Relaxed structures from a DFT study of interstitial O near the interface of HfO2/SiO2 on Si0.75Ge0.25(001) strained to Si

They can include metastable forms and reference structures, such as a clean host or a free molecule. Learned potentials proposed many of the starting structures, and made any amorphous part.

A periodic cell (Ge22H4Hf33O131Si100, charge -2), relaxed in r2SCAN:
290
Lattice="10.8885 0 0 0 10.8885 0 1.0626 -0.3853 38.1647" pbc="T T T"
O 2.814 2.802 0.044
O 8.28 8.172 0.084
Si 4.024 3.894 0.223
Si 9.45 9.303 0.195
Si 1.574 1.78 0.334
Si 1.97 7.091 0.302
Si 4.031 9.422 0.263
Si 7.18 7.017 0.397
Si 7.477 1.837 0.492
Si 9.112 3.608 0.475
Ge 2.801 0.09 1.536
Si 0.212 8.173 1.495
Si 8.489 0.087 1.627
Si 5.647 2.808 1.602
Si 3.047 5.542 1.633
Ge 5.556 8.22 1.609
Ge 8.278 5.429 1.724
Ge 10.928 2.797 1.752
Si 4.261 1.416 2.932
Ge 1.527 4.254 2.986
Si 9.774 6.832 2.959
Si 1.484 9.563 2.963
Ge 6.983 9.658 2.951
Si 6.883 4.134 3.123
Si 4.306 6.85 3.1
Si 9.735 1.337 3.164
Ge 2.896 2.778 4.346
Ge 8.361 8.208 4.33
Si 5.58 0.084 4.362
Si 8.31 2.757 4.415
Si 0.174 5.551 4.423
Si 2.877 8.242 4.359
Si 0.221 -0.001 4.46
Si 5.616 5.516 4.502
Si 6.936 1.414 5.742
Si 1.529 6.901 5.748
Si 1.547 1.417 5.79
Si 4.22 4.149 5.772
Si 9.699 4.143 5.762
Si 6.996 6.888 5.804
Si 4.245 9.597 5.755
Si 9.696 9.565 5.76
Ge 8.311 0.047 7.125
Si 2.922 0.093 7.147
Ge 5.572 2.765 7.135
Si 11.052 2.776 7.149
Si 8.379 5.543 7.133
Ge 2.868 5.526 7.15
Si 5.608 8.244 7.157
Ge 11.024 8.197 7.157
Si 9.692 1.41 8.517
Si 1.491 4.16 8.534
Ge 6.976 4.195 8.485
Si 4.265 6.87 8.541
Ge 1.518 9.627 8.522
Si 4.24 1.419 8.573
Si 9.667 6.861 8.592
Si 6.954 9.589 8.552
Si 10.984 0.036 9.912
Si 5.628 0.077 9.924
Si 2.886 2.841 9.883
Ge 8.309 2.769 9.899
Si 5.626 5.53 9.903
Si 11.032 5.499 9.935
Ge 2.887 8.227 9.942
Si 8.313 8.256 9.944
Si 1.48 1.455 11.128
Si 6.965 1.421 11.333
Si 9.667 4.137 11.27
Si 4.29 4.173 11.284
Si 1.456 6.879 11.327
Si 6.933 6.904 11.284
Si 4.315 9.583 11.277
Si 9.608 9.633 11.384
Ge 2.887 0.139 12.476
Ge 10.971 2.67 12.59
Ge 8.289 5.503 12.649
Si 2.967 5.611 12.591
Si 5.603 2.771 12.703
Si 10.967 8.223 12.744
Si 8.247 0.115 12.784
Ge 5.666 8.289 12.768
Ge 1.677 4.065 13.746
Si 1.523 9.69 13.868
Si 4.279 1.312 14.031
Si 6.898 4.17 14.092
Si 4.116 6.978 14.132
Si 9.548 1.535 14.173
Si 9.703 6.741 14.151
Ge 7.181 9.468 14.343
Si 2.656 2.494 15.174
Si 11.138 5.181 15.163
Si 11.287 0.306 15.266
Si 3.184 8.861 15.286
Si 5.101 10.386 15.285
Si 5.686 5.791 15.379
Si 8.662 3.517 15.557
O 1.52 1.439 15.689
O 10.285 3.894 15.765
O 6.723 7.016 15.775
Si 8.298 6.66 16.033
H 0.99 5.89 16.246
O 8.256 5.062 16.393
O 3.11 3.266 16.549
H 5.23 -0.037 16.705
O 8.17 2.454 16.729
O 11.13 10.362 16.71
O 2.399 8.713 16.776
O 5.19 5.26 16.864
O 8.761 7.562 17.33
Si 1.201 9.42 17.619
Si 2.705 3.283 18.1
Si 7.938 2.755 18.273
O 1.183 3.807 18.332
Si 5.361 4.64 18.319
O 11.131 8.326 18.344
O 6.524 3.529 18.448
O 10.378 5.832 18.361
Si 9.865 7.349 18.474
O 2.837 1.796 18.715
O 9.333 3.421 18.844
O 3.88 4.16 18.817
Si 10.673 4.362 18.929
O 1.903 10.229 18.856
O 7.623 1.405 19.106
O 5.893 5.673 19.485
Si 2.128 0.717 19.655
O 9.117 7.597 19.933
O 0.666 1.332 20.081
O 6.799 10.002 20.165
Si 7.655 0.489 20.407
O 10.898 4.59 20.521
O 9.245 0.196 20.664
Si 6.399 5.177 20.946
O 2.988 0.51 21.019
Si 10.501 1.009 21.231
O 7.863 4.554 21.243
Hf 6.061 8.731 21.445
Si 9.252 7.919 21.498
O 5.318 4.124 21.598
O 6.397 6.61 21.733
O 7.156 1.161 21.796
O 3.273 5.717 21.845
O 10.352 8.947 21.895
Hf 9.74 4.402 22.009
O 10.068 2.352 22.119
O 4.205 8.184 22.097
O 2.871 3.1 22.314
Si 3.915 4.317 22.342
O 1.593 7.681 22.322
O 7.877 8.48 22.275
O 9.408 6.524 22.378
O 11.214 0.27 22.497
Si 3.049 7.146 22.548
O 5.49 10.192 22.728
Hf 3.149 1.001 22.909
Hf 0.76 9.215 23.327
O 11.304 4.758 23.352
Hf 7.59 6.558 23.527
O 2.664 9.921 23.466
Hf 6.619 0.8 23.665
O 4.921 1.876 23.714
O 1.644 1.796 23.944
O 3.871 4.53 24.014
O 6.481 4.927 24.015
Hf 10.482 1.509 24.123
O 8.446 1.924 24.197
O 8.873 4.801 24.17
O 3.366 7.146 24.227
O 5.904 7.539 24.266
Hf 4.495 9.136 24.281
Hf 1.875 3.8 24.358
O 11.494 7.797 24.844
Hf 10.445 6.006 24.89
O 10.671 10.567 24.9
O 8.738 7.41 24.976
O 6.25 10.105 25.053
Hf 7.527 3.545 25.201
Hf 5.052 5.856 25.169
O 3.743 0.296 25.257
O 11.022 3.021 25.445
O 1.391 5.446 25.648
O 6.59 1.624 25.699
Hf 4.551 2.144 25.858
O 2.742 2.984 26.094
O 5.605 3.956 26.137
Hf 2.18 7.279 26.185
O 3.736 8.731 26.194
O 6.714 6.227 26.512
O 3.773 5.974 26.691
O 8.625 9.733 26.691
O 9.811 5.963 26.779
Hf 6.848 -0.271 26.909
O 1.476 0.735 27.027
Hf 8.313 7.544 26.955
O 1.304 9.085 27.044
Hf 10.545 10.381 26.957
O 8.013 3.716 27.094
Hf 3.048 10.436 27.07
O 9.94 1.408 27.213
Hf 0.961 2.675 27.331
O 4.706 0.881 27.53
O 6.498 8.8 27.723
Hf 6.524 4.879 28.074
O 1.966 6.873 28.248
O 9.993 7.915 28.188
O 7.278 1.1 28.358
O 10.407 3.874 28.372
O 2.246 3.765 28.5
Hf 8.895 2.457 28.55
O 4.908 3.667 28.671
Hf 3.402 5.436 28.676
O 8.045 6.133 28.726
Hf 9.977 5.818 28.911
O 5.24 6.372 29.025
O 2.792 9.685 29.043
O 10.634 10.3 29.043
Hf 0.852 8.477 29.146
Hf 5.603 1.85 29.367
O 0.932 1.832 29.518
O 7.31 3.426 29.575
Hf 5.765 8.313 29.55
O 5.419 10.472 29.841
O 3.731 1.482 30.063
O 11.082 6.902 30.279
O 9.29 1.847 30.448
Hf 2.36 2.942 30.372
O 7.387 8.189 30.519
O 2.902 5.089 30.558
Hf 3.613 10.342 30.693
Hf 10.905 0.456 30.754
O 9.541 4.638 30.89
O 4.408 8.45 31.057
O 0.924 9.33 31.055
O 5.849 2.479 31.403
Hf 7.93 3.214 31.562
O 1.949 0.826 31.765
O 1.049 3.654 31.821
Si 10.572 4.475 32.114
Si 7.71 8.373 32.092
O 3.495 3.35 32.237
O 7.065 4.904 32.216
Hf 11.163 7.839 32.306
O 9.88 0.062 32.444
O 2.387 7.185 32.422
O 9.168 7.803 32.35
O 7.465 9.917 32.477
Hf 2.506 5.155 32.63
Si 4.83 2.575 32.677
O 7.799 1.669 32.78
O 11.23 5.782 32.784
O 6.494 7.56 32.898
O 3.209 9.811 32.869
O 4.261 1.087 33.042
Si 8.406 0.215 33.088
O 4.715 5.916 33.094
Hf 4.048 7.924 33.124
Si 2.746 0.45 33.158
O 9.732 3.565 33.204
Si 6.365 5.908 33.237
O 5.436 3.306 34
O 11.18 8.716 34.078
O 1.911 0.762 34.464
O 2.43 5.176 34.587
O 7.174 5.815 34.645
O 8.246 0.045 34.709
Si 9.956 3.42 34.873
O 3.403 7.585 34.971
O 11.487 2.87 35.184
O 8.756 2.495 35.393
O 9.621 4.905 35.397
O 9.241 7.46 35.367
O 3.467 2.534 35.452
Si 5.094 2.791 35.533
Si 10.736 8.136 35.515
Si 1.936 1.953 35.581
Si 8.473 6.052 35.61
Si 2.419 6.431 35.608
Si 7.779 1.226 35.714
O 6.166 1.549 35.653
O 11.797 6.964 35.853
O 10.798 9.215 36.749
O 5.428 3.796 36.766
O 1.835 1.274 37.038
O 2.814 5.868 37.075
O 7.854 5.988 37.101
O 8.101 0.775 37.213
H 5.733 9.607 37.209
H 10.659 3.641 37.309
O 3.976 7.94 37.942

A periodic cell (Ge22H4Hf33O131Si100, charge -1, net moment 1 μB), relaxed in r2SCAN:
290
Lattice="10.8885 0 0 0 10.8885 0 1.0626 -0.3853 38.1647" pbc="T T T"
O 2.816 2.789 0.063
O 8.282 8.159 0.103
Si 4.027 3.88 0.221
Si 9.453 9.289 0.194
Si 1.574 1.767 0.33
Si 1.971 7.075 0.297
Si 4.034 9.408 0.262
Si 7.182 7.001 0.394
Si 7.48 1.822 0.487
Si 9.116 3.593 0.475
Ge 2.802 0.075 1.533
Si 0.214 8.156 1.493
Si 8.492 0.072 1.627
Si 5.651 2.792 1.601
Si 3.048 5.527 1.632
Ge 5.556 8.202 1.607
Ge 8.278 5.412 1.723
Ge 10.929 2.778 1.752
Si 4.263 1.398 2.927
Ge 6.983 9.639 2.946
Ge 1.528 4.237 2.981
Si 9.775 6.813 2.954
Si 1.486 9.546 2.959
Si 6.885 4.117 3.121
Si 4.306 6.834 3.098
Si 9.736 1.32 3.164
Ge 2.897 2.76 4.34
Ge 8.36 8.187 4.324
Si 5.581 0.064 4.356
Si 8.311 2.74 4.413
Si 0.173 5.531 4.418
Si 2.876 8.225 4.355
Si 0.223 -0.02 4.457
Si 5.616 5.498 4.498
Si 6.937 1.395 5.734
Si 1.528 6.881 5.741
Si 9.693 9.546 5.75
Si 4.247 9.577 5.75
Si 1.551 1.398 5.786
Si 4.22 4.131 5.764
Si 9.703 4.124 5.758
Si 6.999 6.865 5.801
Ge 8.314 0.031 7.116
Si 2.926 0.073 7.143
Ge 5.569 2.742 7.124
Si 11.057 2.758 7.144
Ge 2.866 5.505 7.141
Si 8.378 5.514 7.132
Si 5.61 8.223 7.149
Ge 11.016 8.174 7.144
Si 9.695 1.391 8.508
Si 1.495 4.139 8.53
Ge 6.976 4.157 8.484
Si 4.266 6.847 8.528
Ge 1.509 9.605 8.501
Si 6.957 9.572 8.539
Si 4.241 1.403 8.57
Si 9.668 6.836 8.584
Si 10.995 0.023 9.899
Si 5.636 0.058 9.915
Ge 8.317 2.741 9.904
Si 2.889 2.822 9.885
Si 5.62 5.497 9.891
Si 11.033 5.475 9.93
Ge 2.871 8.2 9.913
Si 8.311 8.235 9.927
Si 1.48 1.439 11.131
Si 4.281 9.579 11.23
Si 6.967 1.389 11.346
Si 4.297 4.146 11.289
Si 9.669 4.119 11.269
Si 1.466 6.85 11.316
Si 6.943 6.863 11.256
Si 9.635 9.592 11.356
Ge 2.889 0.125 12.479
Ge 10.963 2.647 12.592
Ge 8.298 5.494 12.648
Si 2.959 5.577 12.595
Si 5.624 2.762 12.717
Ge 5.569 8.194 12.678
Si 10.996 8.21 12.726
Si 8.34 0.113 12.774
Ge 1.652 4.051 13.755
Si 1.516 9.691 13.871
Si 4.266 1.328 14.027
Si 6.898 4.188 14.1
Si 9.712 6.759 14.126
Si 4.088 6.955 14.149
Ge 6.925 9.586 14.129
Si 9.552 1.54 14.213
Si 2.643 2.503 15.201
Si 11.129 5.195 15.171
Si 11.289 0.301 15.284
Si 3.141 8.833 15.306
Si 5.014 10.401 15.34
Si 5.71 5.83 15.385
Si 8.634 3.558 15.583
O 1.527 1.426 15.709
O 6.753 7.086 15.7
O 10.258 3.917 15.756
Si 8.312 6.706 16.028
H 0.981 5.905 16.249
O 8.241 5.114 16.384
O 3.107 3.279 16.559
H 5.29 -0.052 16.74
O 8.152 2.485 16.736
O 11.116 10.346 16.709
O 2.368 8.688 16.788
O 5.222 5.339 16.876
O 8.776 7.611 17.312
Si 1.191 9.429 17.646
Si 2.696 3.319 18.118
Si 7.921 2.777 18.291
O 1.169 3.84 18.319
Si 5.362 4.686 18.329
O 10.36 5.856 18.347
O 6.503 3.552 18.422
O 11.119 8.353 18.385
Si 9.85 7.372 18.494
O 2.839 1.84 18.743
O 9.321 3.451 18.831
O 3.87 4.222 18.8
O 1.925 10.269 18.83
Si 10.661 4.39 18.939
O 7.599 1.429 19.114
O 5.909 5.7 19.494
Si 2.131 0.743 19.671
O 9.08 7.61 19.931
O 0.66 1.337 20.079
O 6.787 10.017 20.163
Si 7.644 0.502 20.415
O 10.889 4.618 20.522
O 9.238 0.215 20.644
O 2.987 0.516 21.027
Si 6.41 5.199 20.96
Si 10.49 1.021 21.232
O 7.87 4.559 21.23
Si 9.243 7.937 21.5
Hf 6.06 8.755 21.466
O 5.323 4.145 21.594
O 6.416 6.633 21.74
O 7.156 1.17 21.805
O 3.275 5.726 21.843
O 10.369 8.949 21.859
Hf 9.738 4.417 22.026
O 10.066 2.368 22.113
O 4.207 8.193 22.089
O 2.886 3.105 22.313
Si 3.921 4.329 22.346
O 1.596 7.687 22.318
O 7.883 8.515 22.288
O 9.395 6.54 22.371
O 11.189 0.274 22.498
Si 3.052 7.155 22.548
O 5.471 10.219 22.736
Hf 3.164 1.008 22.926
Hf 0.756 9.219 23.321
O 11.31 4.771 23.351
Hf 7.595 6.583 23.547
O 2.655 9.927 23.466
Hf 6.623 0.812 23.681
O 4.931 1.897 23.727
O 1.645 1.801 23.933
O 3.874 4.545 24.014
O 6.488 4.946 24.011
Hf 10.482 1.515 24.128
O 8.448 1.938 24.196
O 8.878 4.814 24.167
O 3.371 7.159 24.226
O 5.905 7.559 24.268
Hf 4.49 9.151 24.291
Hf 1.879 3.807 24.359
O 11.499 7.802 24.84
Hf 10.451 6.012 24.902
O 10.671 10.572 24.9
O 8.751 7.424 24.986
O 6.255 10.114 25.057
O 3.747 0.303 25.25
Hf 7.529 3.558 25.203
Hf 5.055 5.868 25.169
O 11.028 3.03 25.442
O 6.599 1.633 25.708
O 1.399 5.451 25.651
Hf 4.559 2.154 25.871
O 2.746 2.988 26.089
O 5.608 3.966 26.13
Hf 2.183 7.286 26.188
O 3.739 8.74 26.199
O 6.723 6.229 26.508
O 3.779 5.984 26.691
O 8.628 9.739 26.697
O 9.817 5.965 26.787
Hf 6.849 -0.27 26.918
O 1.478 0.741 27.023
Hf 8.318 7.552 26.966
O 1.305 9.089 27.044
Hf 10.547 10.388 26.959
O 8.017 3.721 27.095
Hf 3.048 10.443 27.073
O 9.943 1.416 27.21
Hf 0.963 2.681 27.333
O 4.709 0.878 27.53
O 6.506 8.797 27.725
Hf 6.529 4.883 28.076
O 1.97 6.877 28.249
O 9.994 7.917 28.196
O 7.283 1.102 28.362
O 10.411 3.877 28.376
O 2.253 3.765 28.498
Hf 8.898 2.46 28.552
O 4.915 3.661 28.659
Hf 3.403 5.439 28.675
O 8.046 6.137 28.729
Hf 9.979 5.819 28.919
O 5.243 6.369 29.025
O 2.792 9.69 29.042
O 10.638 10.304 29.043
Hf 0.854 8.48 29.148
Hf 5.609 1.852 29.37
O 0.936 1.834 29.517
O 7.313 3.429 29.576
Hf 5.77 8.311 29.553
O 5.422 10.467 29.838
O 3.737 1.482 30.065
O 11.087 6.904 30.284
O 9.293 1.85 30.45
Hf 2.364 2.941 30.372
O 7.39 8.185 30.523
O 2.908 5.088 30.557
Hf 3.617 10.341 30.693
Hf 10.909 0.458 30.755
O 9.544 4.64 30.894
O 4.41 8.447 31.058
O 0.927 9.332 31.057
O 5.854 2.477 31.406
Hf 7.935 3.214 31.563
O 1.953 0.828 31.766
O 1.054 3.657 31.821
Si 10.576 4.476 32.116
Si 7.713 8.373 32.095
O 3.499 3.35 32.239
O 7.069 4.902 32.22
Hf 11.165 7.839 32.305
O 9.883 0.061 32.444
O 2.39 7.185 32.425
O 9.172 7.805 32.358
O 7.466 9.918 32.476
Hf 2.511 5.156 32.627
Si 4.834 2.574 32.677
O 7.804 1.671 32.788
O 11.233 5.783 32.788
O 6.497 7.56 32.903
O 3.214 9.811 32.87
O 4.265 1.088 33.048
Si 8.409 0.214 33.086
O 4.718 5.915 33.096
Hf 4.052 7.923 33.124
Si 2.75 0.449 33.157
O 9.739 3.563 33.207
Si 6.368 5.908 33.237
O 5.439 3.303 34.004
O 11.187 8.71 34.084
O 1.915 0.759 34.465
O 2.432 5.168 34.587
O 7.176 5.811 34.649
O 8.252 0.039 34.709
Si 9.961 3.415 34.873
O 3.408 7.579 34.976
O 11.49 2.866 35.194
O 8.764 2.489 35.402
O 9.625 4.897 35.405
O 9.246 7.453 35.379
O 3.472 2.528 35.466
Si 5.099 2.784 35.531
Si 10.742 8.127 35.516
Si 1.94 1.948 35.581
Si 8.477 6.044 35.608
Si 2.424 6.424 35.604
Si 7.785 1.22 35.711
O 6.172 1.545 35.658
O 11.804 6.959 35.867
O 5.43 3.785 36.773
O 10.799 9.205 36.756
O 1.837 1.265 37.041
O 2.82 5.854 37.074
O 7.857 5.976 37.103
O 8.104 0.763 37.213
H 5.74 9.594 37.213
H 10.673 3.635 37.317
O 3.976 7.928 37.951

A periodic cell (Ge22H4Hf33O131Si100), relaxed in r2SCAN:
290
Lattice="10.8885 0 0 0 10.8885 0 1.0626 -0.3853 38.1647" pbc="T T T"
O 2.82 2.787 0.071
O 8.286 8.156 0.113
Si 4.029 3.881 0.211
Si 9.455 9.288 0.184
Si 4.04 9.405 0.244
Si 1.576 1.766 0.319
Si 1.975 7.072 0.284
Si 7.184 6.997 0.385
Si 7.484 1.82 0.474
Si 9.121 3.59 0.462
Ge 2.807 0.072 1.515
Si 0.22 8.156 1.478
Si 8.496 0.07 1.614
Si 5.656 2.794 1.587
Si 3.051 5.526 1.622
Ge 5.559 8.201 1.594
Ge 10.931 2.775 1.744
Ge 8.282 5.406 1.712
Si 4.268 1.395 2.905
Si 9.782 6.812 2.932
Si 1.494 9.542 2.941
Ge 6.987 9.637 2.928
Ge 1.529 4.236 2.966
Si 9.741 1.313 3.15
Si 6.891 4.112 3.109
Si 4.312 6.832 3.082
Si 5.585 0.062 4.335
Ge 2.902 2.757 4.317
Si 2.882 8.22 4.337
Ge 8.368 8.185 4.301
Si 0.232 -0.026 4.438
Si 8.317 2.73 4.396
Si 0.173 5.531 4.4
Si 5.622 5.496 4.482
Si 6.94 1.387 5.716
Si 4.223 4.127 5.742
Si 9.706 4.118 5.734
Si 1.533 6.876 5.719
Si 9.701 9.54 5.728
Si 4.255 9.573 5.724
Si 1.558 1.395 5.761
Si 7.013 6.861 5.777
Ge 8.321 0.024 7.095
Si 2.935 0.069 7.114
Ge 5.572 2.737 7.101
Si 11.07 2.763 7.115
Ge 2.868 5.498 7.119
Si 8.372 5.492 7.11
Si 5.625 8.222 7.119
Ge 11.023 8.168 7.122
Si 4.248 1.397 8.541
Si 9.695 1.409 8.467
Si 1.513 4.126 8.517
Ge 6.955 4.153 8.477
Si 4.281 6.843 8.485
Si 9.686 6.8 8.541
Ge 1.52 9.604 8.469
Si 6.973 9.559 8.519
Si 11.008 0.053 9.842
Si 5.649 0.061 9.887
Ge 8.316 2.743 9.886
Si 2.913 2.814 9.879
Si 5.58 5.481 9.891
Si 11.053 5.462 9.914
Ge 2.906 8.201 9.865
Si 8.316 8.172 9.877
Si 1.495 1.441 11.11
Si 6.927 6.83 11.232
Si 4.293 9.589 11.194
Si 9.666 9.558 11.222
Si 6.944 1.413 11.328
Si 4.27 4.141 11.335
Si 9.662 4.124 11.252
Si 1.533 6.836 11.257
Ge 2.921 0.141 12.462
Si 8.289 -0.038 12.623
Ge 11.002 2.68 12.572
Ge 5.565 8.175 12.65
Si 11.099 8.259 12.584
Si 2.889 5.543 12.672
Ge 8.297 5.5 12.668
Si 5.657 2.811 12.764
Si 1.64 9.622 13.846
Ge 1.396 4.212 13.918
Si 9.744 6.936 13.933
Si 9.691 1.195 13.97
Si 4.228 1.399 14.008
Si 4.167 6.901 14.144
Ge 6.917 9.553 14.097
Si 7.021 4.139 14.216
Si 2.527 2.579 15.216
Si 0.505 0.171 15.27
Si 8.678 2.767 15.3
Si 3.233 8.774 15.327
Si 5.028 10.446 15.324
Si 5.812 5.838 15.44
Si 10.409 5.191 15.499
O 10.083 3.571 15.608
O 1.489 1.413 15.689
O 6.843 7.083 15.787
Si 8.466 7.126 15.936
O 8.894 5.571 16.197
H 0.559 5.663 16.429
O 3.066 3.284 16.573
H 5.352 -0.013 16.714
O 8.153 2.095 16.694
O 11.183 10.263 16.696
O 2.448 8.662 16.798
O 5.174 5.444 16.888
O 8.917 7.934 17.281
Si 1.282 9.405 17.679
O 6.538 3.56 18.047
Si 2.659 3.371 18.137
Si 7.917 2.715 18.172
O 1.147 3.96 18.294
Si 5.384 4.662 18.278
O 10.243 5.948 18.502
Si 9.863 7.505 18.538
O 11.238 8.345 18.466
O 9.297 3.488 18.595
O 2.769 1.904 18.777
O 3.898 4.215 18.778
O 2.01 10.307 18.807
Si 10.601 4.432 18.927
O 7.527 1.546 19.202
O 6.002 5.574 19.469
Si 2.122 0.765 19.701
O 9.021 7.796 19.913
O 0.622 1.291 20.084
O 6.731 10.074 20.183
Si 7.601 0.547 20.457
O 10.81 4.489 20.513
O 9.196 0.236 20.642
O 2.98 0.542 21.048
Si 6.418 5.171 20.985
Si 10.461 1.011 21.258
O 7.858 4.497 21.255
Si 9.198 7.983 21.508
Hf 6.031 8.786 21.487
O 5.3 4.146 21.605
O 6.423 6.637 21.702
O 3.258 5.733 21.846
O 7.138 1.193 21.856
O 10.344 8.956 21.897
O 10.046 2.356 22.143
Hf 9.713 4.404 22.071
O 4.187 8.196 22.067
O 2.87 3.111 22.335
O 9.335 6.543 22.3
O 1.578 7.695 22.323
O 7.849 8.551 22.315
Si 3.902 4.339 22.362
O 11.163 0.268 22.518
Si 3.035 7.165 22.549
O 5.428 10.246 22.759
Hf 3.166 1.012 22.961
Hf 0.743 9.218 23.347
O 11.304 4.792 23.356
Hf 7.584 6.604 23.549
O 2.642 9.93 23.478
Hf 6.605 0.818 23.727
O 4.921 1.921 23.762
O 1.63 1.797 23.946
O 3.856 4.566 24.025
O 6.48 4.964 24.004
Hf 10.469 1.509 24.154
O 8.436 1.947 24.224
O 8.87 4.828 24.167
O 3.361 7.176 24.227
O 5.891 7.573 24.253
Hf 4.469 9.163 24.315
Hf 1.866 3.808 24.368
Hf 10.446 6.007 24.93
O 11.491 7.795 24.857
O 10.661 10.564 24.917
O 8.751 7.425 24.986
O 6.242 10.112 25.078
Hf 7.515 3.569 25.21
Hf 5.047 5.879 25.17
O 3.738 0.309 25.256
O 11.015 3.044 25.448
O 6.589 1.636 25.737
O 1.395 5.45 25.67
Hf 4.55 2.164 25.902
O 2.734 2.992 26.096
O 5.599 3.976 26.121
Hf 2.177 7.288 26.201
O 3.731 8.744 26.216
O 6.718 6.231 26.503
O 3.776 5.991 26.695
O 8.615 9.741 26.709
O 9.802 5.961 26.803
Hf 6.833 10.613 26.943
O 1.466 0.745 27.028
Hf 8.308 7.556 26.974
Hf 10.533 10.388 26.975
O 8.008 3.725 27.099
O 1.294 9.091 27.054
Hf 3.032 10.446 27.088
O 9.933 1.42 27.211
Hf 0.95 2.685 27.342
O 4.7 0.867 27.543
O 6.502 8.782 27.734
Hf 6.519 4.886 28.077
O 9.984 7.917 28.203
O 1.964 6.878 28.26
O 7.278 1.099 28.378
O 10.4 3.879 28.386
O 2.245 3.762 28.505
Hf 8.889 2.461 28.559
O 4.909 3.646 28.641
Hf 3.392 5.437 28.678
O 8.031 6.143 28.733
Hf 9.962 5.819 28.933
O 5.234 6.358 29.031
O 2.776 9.693 29.05
O 10.625 10.305 29.053
Hf 0.844 8.48 29.157
Hf 5.603 1.852 29.377
O 0.926 1.833 29.521
O 7.304 3.434 29.58
Hf 5.766 8.299 29.562
O 5.417 10.454 29.837
O 3.734 1.479 30.074
O 11.078 6.903 30.292
Hf 2.356 2.935 30.378
O 9.284 1.854 30.457
O 7.386 8.176 30.533
O 2.909 5.082 30.561
Hf 3.616 10.336 30.697
Hf 10.901 0.459 30.763
O 9.532 4.644 30.9
O 4.401 8.439 31.061
O 0.915 9.332 31.064
O 5.846 2.479 31.409
Hf 7.926 3.214 31.567
O 1.946 0.828 31.771
O 1.045 3.658 31.821
Si 10.568 4.477 32.119
Si 7.705 8.372 32.104
O 3.488 3.344 32.248
O 7.061 4.904 32.222
Hf 11.156 7.836 32.307
O 2.382 7.183 32.428
O 9.163 7.806 32.374
O 9.874 0.062 32.451
O 7.455 9.919 32.477
Hf 2.502 5.154 32.627
Si 4.825 2.572 32.679
O 7.793 1.672 32.797
O 11.223 5.781 32.796
O 6.486 7.561 32.912
O 3.209 9.808 32.872
Si 8.398 0.214 33.087
O 4.261 1.086 33.055
O 4.709 5.911 33.101
Hf 4.045 7.921 33.124
Si 2.746 0.447 33.159
O 9.732 3.559 33.209
Si 6.359 5.907 33.239
O 5.434 3.302 34.004
O 11.19 8.707 34.089
O 1.912 0.756 34.469
O 2.421 5.162 34.589
O 8.242 0.034 34.71
O 7.171 5.808 34.651
Si 9.955 3.411 34.87
O 3.401 7.576 34.981
O 11.485 2.864 35.197
O 8.763 2.485 35.411
O 9.622 4.893 35.409
O 9.244 7.45 35.386
O 3.467 2.529 35.474
Si 5.094 2.784 35.527
Si 10.741 8.122 35.514
Si 1.935 1.949 35.576
Si 8.474 6.041 35.602
Si 2.417 6.419 35.601
Si 7.779 1.217 35.707
O 6.167 1.546 35.667
O 11.8 6.958 35.883
O 5.427 3.789 36.769
O 10.794 9.207 36.753
O 1.832 1.266 37.041
O 2.82 5.845 37.071
O 7.854 5.972 37.101
O 8.098 0.755 37.212
H 5.748 9.591 37.198
H 10.689 3.643 37.313
O 3.983 7.923 37.945
